Relaxed structures from a DFT study of Ga on Al's site near the interface of Al2O3 on GaN(0001)

They can include metastable forms and reference structures, such as a clean host or a free molecule. Learned potentials proposed many of the starting structures, and made any amorphous part.

A periodic cell (Al51Ga76H4N75O79, charge -1, net moment 1 μB), relaxed in HSE06:
285
Lattice="11.4785 0 0 -0.4415 11.47 0 -0.3313 -0.3754 23.6772" pbc="T T T"
N 7.857 5.497 0.035
N 0.791 10.086 0.03
N 8.738 2.457 0.11
N 2.523 4.005 0.073
N 10.952 4.786 0.121
N 6.537 0.173 0.23
N 0.334 1.688 0.188
N 4.745 6.266 0.167
N 6.959 8.555 0.151
N 3.904 9.365 0.187
N 1.682 7.063 0.251
N 10.041 7.835 0.289
N 9.154 10.89 0.277
Ga 5.156 1.483 0.672
Ga 2.156 2.194 0.701
Ga 7.351 3.738 0.674
Ga 4.307 4.469 0.75
Ga 2.542 10.627 0.742
Ga 10.474 3.009 0.77
Ga 1.222 5.244 0.8
Ga 9.574 6.005 0.801
Ga 6.552 6.752 0.773
Ga 3.478 7.574 0.82
Ga 0.339 8.357 0.833
Ga 5.666 9.831 0.829
Ga 10.965 11.339 0.795
Ga 8.298 0.732 0.851
Ga 8.682 9.086 0.884
N 5.183 1.446 2.658
N 2.111 2.205 2.668
N 10.5 2.976 2.718
N 7.392 3.733 2.669
N 4.305 4.493 2.708
N 1.226 5.266 2.739
N 9.609 6.019 2.748
N 6.528 6.791 2.729
N 2.538 10.626 2.703
N 10.952 11.378 2.735
N 8.286 0.695 2.774
N 3.436 7.567 2.753
N 0.351 8.334 2.765
N 8.72 9.095 2.804
N 5.646 9.859 2.761
Ga 3.43 0.94 3.342
Ga 5.637 3.219 3.332
Ga 6.505 0.19 3.368
Ga 0.353 1.701 3.357
Ga 8.724 2.489 3.369
Ga 2.547 3.979 3.359
Ga 10.94 4.753 3.385
Ga 7.838 5.502 3.359
Ga 4.76 6.276 3.358
Ga 1.671 7.047 3.392
Ga 10.056 7.807 3.389
Ga 6.954 8.572 3.405
Ga 3.867 9.361 3.373
Ga 0.794 10.117 3.4
Ga 9.178 10.889 3.398
N 6.517 0.186 5.317
N 3.424 0.939 5.301
N 0.348 1.696 5.314
N 8.738 2.474 5.323
N 5.641 3.227 5.291
N 2.541 3.986 5.317
N 10.942 4.752 5.337
N 7.847 5.52 5.311
N 4.758 6.292 5.31
N 1.664 7.045 5.339
N 10.061 7.811 5.338
N 6.965 8.592 5.346
N 3.866 9.359 5.323
N 0.784 10.11 5.342
N 9.184 10.886 5.344
Ga 5.185 1.451 5.95
Ga 7.404 3.74 5.949
Ga 4.314 4.502 5.927
Ga 6.528 6.799 5.948
Ga 11.391 -0.08 5.991
Ga 8.287 0.686 5.962
Ga 2.104 2.204 5.973
Ga 10.508 2.965 5.975
Ga 1.225 5.263 5.984
Ga 9.61 6.026 5.963
Ga 3.431 7.57 5.952
Ga 0.345 8.325 5.983
Ga 8.744 9.097 5.971
Ga 5.633 9.874 5.959
Ga 2.544 10.633 5.974
N -0.074 -0.089 7.948
N 8.291 0.678 7.917
N 5.174 1.456 7.899
N 2.096 2.204 7.936
N 10.517 2.956 7.937
N 7.409 3.744 7.9
N 4.314 4.515 7.873
N 9.606 6.026 7.915
N 6.537 6.822 7.893
N 3.426 7.579 7.902
N 0.349 8.32 7.936
N 8.762 9.101 7.922
N 5.63 9.889 7.907
N 2.532 10.633 7.925
N 1.219 5.265 7.956
Ga 8.737 2.462 8.537
Ga 5.633 3.238 8.508
Ga 2.57 3.983 8.541
Ga 7.837 5.533 8.545
Ga 4.766 6.304 8.488
Ga 6.976 8.625 8.511
Ga 3.863 9.369 8.538
Ga 6.511 0.209 8.556
Ga 3.422 0.936 8.583
Ga 0.348 1.676 8.628
Ga 10.908 4.751 8.569
Ga 1.675 7.06 8.571
Ga 10.067 7.799 8.57
Ga 0.789 10.089 8.612
Ga 9.194 10.89 8.573
N 5.632 3.259 10.441
N 4.781 6.326 10.416
N 6.991 8.68 10.446
N 6.488 0.259 10.508
N 3.4 0.93 10.543
N 8.742 2.471 10.476
N 2.604 3.981 10.505
N 10.878 4.75 10.547
N 7.805 5.541 10.507
N 10.073 7.772 10.525
N 3.855 9.382 10.481
N 9.221 10.902 10.523
N 0.344 1.643 10.631
N 1.698 7.034 10.56
N 0.802 10.024 10.582
Ga 1.225 5.22 10.998
Ga 10.476 2.939 11.144
Ga 7.393 3.729 11.053
Ga 4.377 4.563 11.074
Ga 6.512 6.884 11.06
Ga 3.488 7.594 11.079
Ga 8.779 9.125 11.074
Ga 5.63 9.933 11.063
Ga 8.284 0.687 11.161
Ga 5.144 1.527 11.172
Ga 2.121 2.22 11.196
Ga 9.536 6.035 11.215
Ga 0.341 8.24 11.25
Ga 2.538 10.617 11.207
Ga -0.506 11.278 11.298
H 8.327 0.675 12.704
O 1.104 5.027 12.832
O 6.567 7.422 12.825
O 7.32 3.38 12.885
O 4.771 4.777 12.931
O 3.877 7.52 12.885
O 9.081 9.006 12.913
O 5.321 10.017 12.882
O 4.792 1.933 12.958
O 1.847 2.456 13.041
O 10.399 3.012 13.094
O 8.993 6.202 13.059
O -0.241 10.71 13.103
O 2.551 10.835 13.096
O 0.222 7.844 13.17
Al 8.127 7.73 13.628
Al 5.606 3.304 13.756
Al 0.53 3.585 13.797
Al 5.28 8.406 13.802
Al 8.725 2.877 13.884
Al 4.044 6.086 13.907
Al 0.858 6.374 13.934
Al 4.153 10.918 13.948
Al 10.579 9.21 14.069
Al 1.134 11.122 14.314
Al 2.865 2.38 14.511
O 8.66 1.314 14.758
O -0.234 5.203 14.842
O 2.447 6.195 14.754
Ga 9.318 5.729 14.851
O 6.975 8.63 14.853
O 5.545 0.467 15.023
O 4.132 3.57 15.014
O 4.249 9.437 14.978
O 5.082 6.889 15.054
O 9.639 7.667 15.109
O 3.07 0.728 15.213
O 0.437 0.768 15.198
O 6.656 2.963 15.235
O 8.962 3.97 15.214
O 0.71 9.608 15.241
O 9.454 10.256 15.226
Al 10.162 0.507 15.376
O 1.386 3.118 15.356
Al 7.031 1.165 15.597
O 7.475 5.915 15.736
Al 7.977 9.641 15.94
Al 6.495 7.335 16.126
Al 7.442 4.199 16.328
Al 4.511 0.838 16.508
Al 2.434 6.494 16.497
Al 0.643 1.987 16.64
O 7.26 11.087 16.56
Al 4.331 3.941 16.742
Al -0.16 5.1 16.65
Al 4.073 9.165 16.664
O 10.339 1.48 16.828
O 2.603 8.213 16.844
O 0.749 6.55 16.861
Al 0.965 9.049 16.89
O 9.743 5.843 17.029
Al 9.606 7.616 17.026
O 7.963 8.282 17.087
O 6.158 1.43 17.213
O 3.812 2.348 17.306
O 5.903 4.477 17.402
O 3.217 5.208 17.411
O 5.327 8.061 17.355
O 0.027 3.587 17.513
O 10.756 8.895 17.452
O 3.984 10.753 17.469
O 8.506 3.82 17.797
Al 9.557 2.458 18.031
Al 7.152 0.353 18.078
O 1.498 1.393 18.134
O 1.546 9.838 18.466
O 8.503 1.176 18.747
Al 9.056 5.363 18.722
Al 3.299 2.315 18.996
O 9.689 7.246 19.05
Al 5.066 7.679 19.068
Al 10.258 9.287 19.138
Al 1.525 -0.036 19.201
Al 5.881 4.633 19.223
O 5.907 10.793 19.257
O -0.638 11.011 19.314
Al 0.31 3.475 19.386
O 2.135 3.678 19.359
Al 2.921 5.321 19.377
O 4.638 6.013 19.414
O 3.741 8.813 19.424
O 8.674 10.123 19.365
Al 4.089 10.65 19.365
O 10.562 2.201 19.497
O 10.703 4.966 19.468
O 1.663 6.643 19.453
O 3.388 0.592 19.601
Al 9.862 0.499 19.682
O 4.799 3.268 19.691
O 7.527 5.208 19.716
Al 1.94 8.447 19.654
Al -0.204 6.673 19.836
O 6.489 8.097 19.943
Al 7.108 9.685 19.875
O 0.119 8.505 20.095
O 1.579 -0.293 21.13
O 6.732 2.103 21.343
O 0.532 3.627 21.309
O 3.042 5.137 21.3
O 3.974 10.619 21.322
O 9.312 0.631 21.408
O 3.39 2.278 21.542
O 5.798 4.777 21.524
O 2.042 8.645 21.471
Al 5.234 2.941 21.569
O 8.96 3.859 21.583
O 10.78 6.321 21.57
O 7.236 9.755 21.64
Al 3.156 0.449 21.677
Al 7.596 5.13 21.663
O 8.014 6.92 21.729
O 4.824 7.64 21.741
O 10.018 9.261 21.732
Al 0.476 9.586 21.765
Al 8.342 2.138 21.906
Al 2.231 3.643 21.864
Al 10.604 4.521 21.919
Al 6.626 8.067 21.897
Al 4.472 5.896 21.988
Al 3.662 9.003 22.014
Al 9.62 7.527 22.144
Al 8.76 10.478 22.139
H -0.02 1.294 22.846
H 6.241 -0.235 22.888
H 1.347 6.715 22.911
N 3.089 0.51 23.646
N 5.254 2.866 23.643

A periodic cell (Al103Ga151H8N150O158), relaxed in HSE06:
570
Lattice="11.037 11.47 0 -11.92 11.47 0 -0.3313 -0.3754 23.6772" pbc="T T T"
N -3.618 5.501 0.044
N 0.795 10.092 0.042
N -4.064 16.965 0.046
N 0.348 21.553 0.039
N 2.522 4.003 0.083
N -0.526 4.788 0.127
N -3.183 13.926 0.119
N 8.299 13.93 0.118
N 2.085 15.478 0.07
N -0.968 16.252 0.125
N 0.333 1.687 0.198
N 4.744 6.265 0.171
N -4.515 8.556 0.156
N 6.956 8.556 0.157
N -7.575 9.363 0.189
N 3.902 9.367 0.189
N -5.383 11.641 0.237
N 6.096 11.645 0.239
N -0.105 13.16 0.197
N 4.306 17.738 0.18
N 1.682 7.064 0.257
N -1.432 7.836 0.291
N -2.322 10.893 0.281
N 9.15 10.89 0.285
N 1.239 18.533 0.26
N -1.883 19.302 0.299
Ga -8.937 10.623 0.742
Ga 2.545 10.631 0.745
Ga -6.767 12.95 0.674
Ga 4.718 12.958 0.676
Ga -9.765 13.662 0.705
Ga 1.717 13.67 0.699
Ga -4.572 15.206 0.676
Ga 6.913 15.212 0.676
Ga -1.004 3.011 0.774
Ga 1.223 5.244 0.804
Ga -1.903 6.007 0.803
Ga -4.923 6.753 0.776
Ga 3.479 7.575 0.82
Ga 0.342 8.36 0.835
Ga -5.813 9.828 0.829
Ga 5.665 9.831 0.83
Ga -0.512 11.34 0.8
Ga -1.446 14.479 0.773
Ga -7.613 15.939 0.752
Ga 3.867 15.94 0.751
Ga 0.782 16.712 0.798
Ga -2.346 17.471 0.802
Ga -5.369 18.221 0.773
Ga 3.036 19.045 0.823
Ga -0.106 19.825 0.836
Ga -0.958 22.806 0.797
Ga -2.793 9.087 0.883
Ga 8.679 9.086 0.887
Ga -3.623 12.199 0.853
Ga 7.858 12.204 0.854
N 2.111 2.204 2.675
N -0.977 2.976 2.725
N 4.304 4.492 2.714
N 1.226 5.266 2.746
N -4.948 6.79 2.735
N 6.527 6.79 2.733
N -8.94 10.624 2.708
N 2.539 10.626 2.709
N -0.526 11.377 2.741
N 10.952 11.377 2.74
N -6.738 12.914 2.665
N 4.743 12.917 2.666
N 1.671 13.676 2.672
N -1.42 14.445 2.723
N -4.528 15.2 2.676
N 6.954 15.203 2.677
N 3.864 15.963 2.715
N 0.785 16.735 2.742
N -1.867 6.019 2.754
N 3.435 7.566 2.757
N 0.353 8.334 2.77
N -2.756 9.094 2.806
N 8.719 9.095 2.81
N -5.832 9.857 2.765
N 5.645 9.859 2.765
N -3.634 12.163 2.779
N 7.845 12.166 2.781
N -2.311 17.487 2.753
N 2.994 19.036 2.759
N -0.091 19.803 2.771
Ga -8.49 12.407 3.343
Ga 2.99 12.411 3.342
Ga -6.284 14.687 3.332
Ga 5.198 14.69 3.333
Ga 0.352 1.699 3.36
Ga 2.546 3.978 3.362
Ga -0.538 4.753 3.389
Ga -3.638 5.502 3.361
Ga 4.76 6.275 3.358
Ga 1.671 7.046 3.395
Ga -1.421 7.806 3.39
Ga -4.522 8.572 3.405
Ga 6.953 8.571 3.405
Ga -7.612 9.36 3.373
Ga 3.867 9.36 3.373
Ga 0.795 10.115 3.402
Ga -2.3 10.886 3.398
Ga 9.178 10.888 3.399
Ga -5.414 11.658 3.368
Ga 6.065 11.659 3.369
Ga -0.088 13.171 3.357
Ga -3.196 13.957 3.368
Ga 8.284 13.959 3.373
Ga 2.106 15.45 3.36
Ga -0.979 16.222 3.384
Ga -4.083 16.971 3.359
Ga 4.321 17.746 3.358
Ga 1.229 18.516 3.392
Ga -1.865 19.275 3.389
Ga 0.352 21.585 3.401
N 0.347 1.694 5.318
N 2.538 3.984 5.321
N -0.537 4.75 5.343
N -3.63 5.518 5.314
N 4.756 6.29 5.311
N 1.663 7.043 5.343
N -1.417 7.809 5.34
N -4.512 8.589 5.347
N 6.964 8.59 5.347
N -7.613 9.359 5.324
N 3.865 9.358 5.324
N 0.784 10.107 5.345
N -2.294 10.883 5.345
N 9.184 10.885 5.347
N -5.403 11.654 5.317
N 6.076 11.654 5.318
N -8.497 12.408 5.303
N 2.982 12.408 5.303
N -0.094 13.164 5.315
N -3.181 13.942 5.323
N 8.298 13.942 5.33
N -6.28 14.695 5.293
N 5.202 14.696 5.294
N 2.099 15.455 5.319
N -0.977 16.221 5.338
N -4.074 16.988 5.311
N 4.318 17.762 5.312
N 1.223 18.514 5.34
N -1.859 19.28 5.339
N 0.342 21.579 5.344
Ga 4.313 4.5 5.926
Ga -4.948 6.797 5.949
Ga 6.527 6.798 5.947
Ga -8.046 7.569 5.95
Ga -6.736 12.919 5.948
Ga 4.745 12.92 5.948
Ga -4.516 15.208 5.947
Ga 3.874 15.971 5.925
Ga -0.088 -0.082 5.992
Ga 2.103 2.202 5.975
Ga -0.97 2.964 5.98
Ga 1.224 5.261 5.988
Ga -1.868 6.025 5.966
Ga 3.431 7.568 5.952
Ga 0.343 8.322 5.986
Ga -2.733 9.093 5.973
Ga 8.743 9.095 5.97
Ga -5.844 9.871 5.957
Ga 5.633 9.873 5.959
Ga -8.935 10.631 5.974
Ga 2.544 10.63 5.973
Ga -0.53 11.387 5.989
Ga -3.631 12.154 5.959
Ga 7.845 12.153 5.964
Ga 1.662 13.672 5.971
Ga -1.412 14.434 5.971
Ga 6.964 15.21 5.953
Ga 0.784 16.732 5.982
Ga -2.311 17.495 5.96
Ga -0.096 19.793 5.982
N 2.096 2.202 7.937
N -0.959 2.953 7.941
N -4.067 3.742 7.904
N 4.311 4.513 7.871
N -1.872 6.023 7.917
N -4.936 6.817 7.894
N 6.536 6.819 7.891
N -8.05 7.577 7.899
N 3.425 7.575 7.901
N 0.345 8.314 7.939
N -2.713 9.094 7.923
N 8.762 9.097 7.92
N -5.845 9.884 7.903
N 5.629 9.887 7.906
N -8.946 10.633 7.923
N 2.531 10.629 7.921
N -11.993 11.378 7.949
N -0.517 11.377 7.944
N -3.625 12.145 7.911
N 7.847 12.143 7.918
N -6.746 12.924 7.896
N 4.733 12.923 7.895
N 1.654 13.672 7.932
N -1.402 14.425 7.931
N -4.509 15.211 7.895
N 3.874 15.984 7.869
N -2.314 17.494 7.91
N -0.091 19.787 7.935
N 1.216 5.261 7.96
N 0.777 16.734 7.953
Ga -2.741 2.456 8.538
Ga 2.57 3.98 8.544
Ga -6.708 6.303 8.486
Ga 4.766 6.301 8.488
Ga -4.5 8.62 8.512
Ga 6.975 8.622 8.511
Ga -7.614 9.369 8.535
Ga 3.862 9.365 8.537
Ga -5.406 11.676 8.547
Ga -3.183 13.93 8.534
Ga -6.286 14.707 8.504
Ga 5.192 14.705 8.505
Ga 2.131 15.452 8.533
Ga -4.083 17 8.543
Ga 0.35 1.671 8.632
Ga -0.574 4.75 8.578
Ga -3.636 5.531 8.557
Ga 1.675 7.057 8.572
Ga -1.414 7.79 8.583
Ga -10.687 10.086 8.613
Ga 0.788 10.085 8.609
Ga -2.285 10.883 8.574
Ga 9.195 10.886 8.574
Ga 6.066 11.676 8.561
Ga -8.498 12.404 8.585
Ga 2.981 12.402 8.576
Ga -0.097 13.142 8.619
Ga -1.013 16.22 8.565
Ga 1.237 18.529 8.569
Ga -1.853 19.266 8.567
N -6.693 6.325 10.409
N 4.781 6.321 10.413
N -4.487 8.673 10.444
N 6.988 8.678 10.444
N -6.287 14.73 10.431
N 5.188 14.724 10.434
N -2.737 2.461 10.474
N 2.6 3.979 10.506
N -3.666 5.536 10.521
N -1.41 7.757 10.538
N -7.622 9.385 10.475
N 3.852 9.375 10.476
N -2.26 10.892 10.523
N 9.222 10.897 10.521
N -5.424 11.725 10.493
N 6.037 11.727 10.515
N -8.52 12.401 10.542
N 2.956 12.396 10.531
N -3.176 13.94 10.471
N 2.163 15.451 10.493
N -1.04 16.22 10.539
N -4.113 17.009 10.501
N -1.845 19.238 10.517
N 0.348 1.638 10.632
N -0.603 4.747 10.553
N 1.695 7.032 10.555
N -10.673 10.021 10.579
N 0.799 10.021 10.574
N -0.103 13.112 10.613
N 1.262 18.503 10.555
Ga -4.087 3.721 11.046
Ga 1.223 5.22 11.003
Ga 0.786 16.69 10.994
Ga -1.004 2.932 11.143
Ga 4.376 4.559 11.074
Ga -4.964 6.879 11.07
Ga 6.512 6.879 11.06
Ga -7.982 7.597 11.076
Ga 3.487 7.588 11.081
Ga -2.703 9.116 11.09
Ga 8.778 9.12 11.074
Ga -5.843 9.932 11.053
Ga 5.625 9.928 11.07
Ga -1.443 14.41 11.142
Ga -4.528 15.197 11.051
Ga 3.938 16.033 11.065
Ga 2.125 2.219 11.211
Ga 0.338 8.239 11.249
Ga -8.938 10.617 11.212
Ga 2.537 10.612 11.2
Ga 7.839 12.149 11.168
Ga -3.634 12.155 11.159
Ga -6.764 12.992 11.157
Ga 4.69 13 11.178
Ga 1.676 13.686 11.173
Ga -2.383 17.504 11.213
Ga -0.1 19.707 11.246
Ga -1.944 6.024 11.27
Ga -11.984 11.271 11.302
Ga -0.509 11.277 11.291
H -3.584 12.144 12.701
H 7.881 12.11 12.707
O 1.094 5.04 12.835
O -4.88 7.407 12.832
O 6.569 7.411 12.823
O 0.664 16.491 12.823
O -7.567 7.534 12.874
O 3.868 7.503 12.884
O -2.39 8.977 12.922
O -6.132 10.025 12.869
O 5.303 10.002 12.883
O -7.09 13.372 12.938
O 6.872 14.831 12.868
O -4.598 14.851 12.878
O -7.169 16.232 12.929
O 4.349 16.263 12.91
O -2.839 20.463 12.905
O 4.292 13.451 12.956
O 1.404 13.908 13.007
O 1.843 2.475 13.052
O -1.086 3.011 13.079
O -2.44 6.145 13.133
O -0.247 10.728 13.094
O -8.918 10.831 13.1
O 2.548 10.831 13.08
O -1.513 14.485 13.086
O -2.916 17.663 13.051
O -0.673 22.168 13.099
O 0.231 7.863 13.161
O -0.218 19.301 13.151
Al -3.792 19.19 13.634
Al -3.321 7.686 13.661
Al 5.175 14.792 13.75
Al 0.504 3.601 13.79
Al -6.162 8.418 13.801
Al 5.274 8.389 13.804
Al -6.324 14.759 13.751
Al 0.111 15.043 13.789
Al -2.757 2.904 13.89
Al 4.022 6.071 13.916
Al 0.836 6.386 13.938
Al -7.302 10.927 13.931
Al -3.192 14.352 13.878
Al 3.633 17.568 13.893
Al 0.432 17.842 13.927
Al 4.136 10.899 13.964
Al -0.898 9.22 14.068
Al -1.342 20.671 14.069
Al -10.34 11.096 14.333
Al 1.133 11.143 14.301
Al 2.484 13.841 14.439
Al -9.108 13.86 14.554
O 8.229 12.799 14.747
O 2.032 17.664 14.723
O -0.288 5.238 14.825
O 2.424 6.199 14.767
O -4.488 8.636 14.849
O 6.96 8.626 14.847
O -3.26 12.791 14.758
Ga -2.581 17.196 14.848
Al -2.139 5.746 14.914
O -0.652 16.683 14.852
O 5.078 6.872 15.048
O 4.237 9.421 14.985
O -7.195 9.451 14.967
O 5.116 11.941 14.997
O -6.383 11.951 15.026
O -7.812 15.033 15.012
O 3.717 15.055 14.994
O -6.382 6.889 15.061
O -1.825 7.633 15.104
O -2.303 19.133 15.1
O 0.432 0.752 15.196
O -2.5 4.028 15.178
O 0.716 9.63 15.228
O 9.439 10.246 15.207
O -2.011 10.272 15.229
O -8.872 12.206 15.227
O 2.655 12.189 15.178
O 0.007 12.252 15.206
O -5.275 14.443 15.231
O 6.241 14.444 15.216
O -2.963 15.449 15.203
O 0.254 21.035 15.235
O 0.999 14.582 15.314
O 1.327 3.135 15.369
Al -1.746 12.002 15.383
Al 9.712 11.964 15.37
Al -4.891 12.644 15.595
Al 6.6 12.642 15.585
O -3.949 5.948 15.66
O -4.433 17.398 15.746
Al -3.489 9.647 15.937
Al 7.959 9.646 15.929
Al -4.957 7.34 16.121
Al 6.482 7.333 16.127
Al -4.011 4.225 16.289
Al -4.48 15.681 16.319
Al 2.409 6.482 16.518
Al -7.414 12.314 16.509
Al 4.08 12.312 16.493
Al 2.05 17.994 16.457
Al 0.619 1.951 16.649
Al -0.168 5.043 16.628
O -4.218 11.088 16.555
O 7.266 11.1 16.552
Al 0.234 13.513 16.627
Al -7.367 9.188 16.655
Al 4.054 9.155 16.672
Al -7.585 15.412 16.741
Al 3.891 15.424 16.721
Al -0.55 16.654 16.658
O -1.153 1.433 16.841
O -8.813 8.224 16.828
O -1.563 13.034 16.803
O 0.333 18.165 16.768
O 0.742 6.462 16.919
O 2.567 8.213 16.851
Al 0.977 9.121 16.888
Al 0.508 20.382 16.87
O -1.751 5.82 16.954
Al -1.847 7.604 17.025
O -2.143 17.333 17.039
Al -2.351 19.096 17.023
O -3.489 8.283 17.078
O 7.935 8.294 17.087
O -5.757 12.91 17.213
O 5.717 12.906 17.197
O -8.11 13.821 17.304
O 3.379 13.829 17.286
O 3.229 5.208 17.419
O 5.304 8.046 17.355
O -6.117 8.078 17.354
O -0.702 8.901 17.436
O -6.015 15.95 17.401
O 5.472 15.984 17.362
O 2.76 16.684 17.392
O -0.029 3.538 17.518
O -7.477 10.764 17.477
O 3.977 10.756 17.459
O -0.299 15.142 17.498
O -1.195 20.358 17.451
O -2.972 3.817 17.773
O -3.409 15.311 17.788
Al -1.908 2.458 18.028
Al -2.401 13.927 18.029
Al -4.778 11.816 18.073
Al 6.712 11.835 18.073
O -10.415 12.845 18.128
O 1.069 12.899 18.138
O -9.95 9.789 18.45
O 1.552 9.871 18.473
Al -2.418 5.355 18.697
O -3.417 12.633 18.739
Al -2.861 16.843 18.73
O 8.057 12.655 18.755
O -1.778 7.211 18.991
Al -8.639 13.774 18.988
Al 2.866 13.796 18.977
Al -6.404 7.686 19.061
Al 5.059 7.677 19.073
Al -1.196 9.321 19.112
O -2.253 18.709 19.072
Al -1.665 20.76 19.136
O 5.902 10.8 19.248
Al -10.393 11.4 19.181
Al 1.096 11.467 19.207
Al -6.042 16.099 19.222
Al 5.448 16.109 19.188
O -5.562 10.789 19.264
O -0.628 11.041 19.297
O -1.081 22.477 19.317
Al 0.301 3.465 19.395
O 2.123 3.672 19.354
Al 2.92 5.315 19.38
O -6.836 6.016 19.394
O 4.638 6.01 19.431
O -7.732 8.811 19.437
O 3.736 8.819 19.422
O -2.785 10.121 19.375
O 8.671 10.126 19.381
Al -7.381 10.647 19.372
Al 4.086 10.657 19.358
Al -0.116 14.96 19.365
O 1.717 15.155 19.387
Al 2.483 16.804 19.375
O 1.203 18.11 19.431
O -0.919 2.191 19.511
O -0.776 4.956 19.455
O 1.672 6.646 19.468
O -1.361 13.696 19.466
O -1.218 16.439 19.48
Al 1.934 8.453 19.65
O -8.536 12.05 19.602
O 2.951 12.077 19.602
O -3.948 5.204 19.703
Al -2.05 11.987 19.684
Al 9.416 11.966 19.685
O -7.129 14.736 19.693
O 4.376 14.744 19.675
O -4.396 16.67 19.723
Al 1.494 19.912 19.654
Al -0.199 6.665 19.81
O -4.985 8.097 19.949
O 6.48 8.104 19.948
Al -4.355 9.682 19.876
Al 7.1 9.694 19.879
Al -0.662 18.147 19.858
O 0.109 8.507 20.074
O -0.335 19.971 20.11
O -10.339 11.159 21.13
O 1.135 11.197 21.137
O 0.53 3.626 21.317
O 3.039 5.127 21.307
O -7.502 10.617 21.332
O 3.97 10.623 21.324
O 0.093 15.093 21.307
O 2.603 16.628 21.304
O -2.596 12.111 21.41
O 8.871 12.1 21.418
O -5.192 13.567 21.354
O 6.292 13.572 21.357
O -9.438 8.629 21.475
O 2.031 8.659 21.47
O -8.534 13.741 21.55
O -6.125 16.24 21.538
O 5.359 16.252 21.538
O -2.519 3.862 21.59
O -0.699 6.322 21.554
O -4.228 9.755 21.643
O 7.226 9.759 21.647
O 2.97 13.759 21.553
Al -6.691 14.408 21.565
Al 4.8 14.42 21.56
O -2.963 15.325 21.593
O -1.146 17.787 21.588
Al -3.88 5.132 21.653
O -3.457 6.921 21.729
O 4.816 7.641 21.748
O -1.443 9.267 21.747
Al -8.769 11.912 21.673
Al 2.722 11.931 21.679
Al -4.328 16.597 21.663
O -3.916 18.388 21.739
O -6.646 7.64 21.752
Al 0.476 9.601 21.771
Al 1.797 15.121 21.848
O -1.908 20.728 21.753
Al 0.03 21.046 21.767
Al 2.228 3.636 21.87
Al -0.875 4.525 21.92
Al -4.847 8.068 21.896
Al 6.619 8.069 21.897
Al -3.581 13.609 21.914
Al 7.905 13.608 21.908
Al -1.315 15.983 21.916
Al 4.469 5.893 21.986
Al -7.817 8.997 22.01
Al 3.655 9.007 22.011
Al 4.036 17.369 21.999
Al -1.849 7.529 22.143
Al -2.708 10.482 22.139
Al 8.755 10.476 22.142
Al -2.309 18.995 22.152
H -0.022 1.293 22.856
H 1.346 6.714 22.917
H -5.68 11.234 22.896
H 5.802 11.238 22.898
H -0.459 12.766 22.855
H 0.907 18.188 22.92
N -8.834 11.977 23.653
N 2.651 11.985 23.654
N -6.668 14.333 23.655
N 4.818 14.339 23.658
